First-principles data

1. Ti3Ta2AlC2 (P3m1, no. 156): DFT-PBEsol (remark: without LO-TO splitting) highest Γ-point phonon frequency 679 cm^-1
2. La3CuPbSe7 (P6_3, no. 173): PET-OMat-S (machine-learned potential) E_f -1.34 eV per atom